Computed values

According to DFT-HSE06, CdTlI3 (Pnma) has a calculated VBM–CBM gap of 2.82 eV.